Computed values

Calculations on ordered Cd0.25Hg0.25Zn0.5S [I-4] with hybrid DFT (HSE06) yield a calculated lowest direct band-gap energy E_dir of 2.057 eV.

Calculations on Mg3ZnSeTe3 [Cm] (-1.5% biaxial strain in the (100) plane) with hybrid DFT (HSE06) yield a calculated lowest direct band-gap energy E_dir of 2.518 eV, a strain energy of 3.421 meV/atom and an average of the two in-plane principal stresses (tension taken as positive) of -1.210 GPa.

With rVV10, we obtain for SnSi3 [R-3m] a calculated lowest direct band-gap energy E_dir of 0.210 eV.

Calculations on ordered CdS0.2Se0.8 [R3m] with hybrid DFT (HSE06) yield a calculated lowest direct band-gap energy E_dir of 1.511 eV and a hole eff. mass (directional harmonic avg.) of 0.300 m0.

With hybrid DFT (HSE06), we obtain for Cs2Cd2F4BrCl [I4mm] a calculated lowest direct band-gap energy E_dir of 4.497 eV.

With evGW0@PBEsol, we obtain for AlSiP [P3m1] a calculated lowest direct band-gap energy E_dir of 2.713 eV.

Calculations on Bi3S3O2 [I4/mmm] with HSE06+D3(BJ) yield a calculated lowest direct band-gap energy E_dir of 0.738 eV.

With evGW@r2SCAN, we obtain for Mg2ZnO3 [P-6m2] (+1% isotropic strain within the (0001) plane) a calculated lowest direct band-gap energy E_dir of 5.470 eV.

With GW (G₀W₀@r2SCAN), we obtain for RbK2ReO4 [I-4] (external pressure of 5 GPa) a calculated lowest direct band-gap energy E_dir of 5.062 eV.

Calculations on Sb2TlO4F [C2/m] with B3PW91 yield a calculated lowest direct band-gap energy E_dir of 2.479 eV.

With DFT-LDA, we obtain for Sr2SnSe3 [P-3m1] a calculated lowest direct band-gap energy E_dir of 1.203 eV.

Calculations on ordered Sn0.1Si0.3Ge0.6 [Cm] (under +3.38% shear between [010] and [100]) with hybrid DFT (HSE06) yield a calculated lowest direct band-gap energy E_dir of 1.138 eV, a strain energy of 3.559 meV/atom and a shear component of the stress tensor of 1.462 GPa.